H3PO4-assisted hydrolysis of the B-O bond in B(OH)F-OSi(OH)3 (a borosilicate glass cluster model) in aqueous solution, 3 added explicit waters, c(etchant) = 1 mol/L, along the associative path; PBE0-D3(BJ)/SMD//B3LYP-D4 (remark: this method missed its lab check; in ωB97M-V/SMD it lies below a neighboring minimum, so is no barrier from that side); Gibbs free energy of the second transition state (H transfer) relative to the separated reactants at 25 °C: 1.4 kJ mol⁻¹
CH2CHCHC_ads → CHCHCHC_ads + H_ads on silicon-terminated NbSi2(10-12); rev-vdW-DF2 (remark: this method missed its lab check); reaction barrier measured from the adsorbed reactant: 0.79 eV
reaction Ni(acac)* + H* → Ni* + Hacac* on Al/Ni-terminated NiAl(110), Hacac: acetylacetone (enol), acac: acetylacetonate; rev-vdW-DF2 (remark: this method puts whole depositions too far uphill); ΔE_rxn (species adsorbed separately): 1.06 eV
phosphosilicate glass with one P to eight Si (modelled as Si32P4O74), one Xe atom, at one cell's bottleneck, in a ring of 9 Si, 1 P and 10 O atoms, centred 2.3 Å from the nearest atom of the undisturbed glass, closest contact Xe to O 2.79 Å; r²SCAN+rVV10 (remark: not checked against measurements; the glass is a bond-switching model); energy barrier for permeation from the gas phase to the highest saddle point on the most favourable path through the glass: 2.33 eV; migration barrier from the lowest-energy site to the highest saddle point on the most favorable path through the glass: 2.63 eV; zero-point energy correction to the permeation barrier: 0.02 eV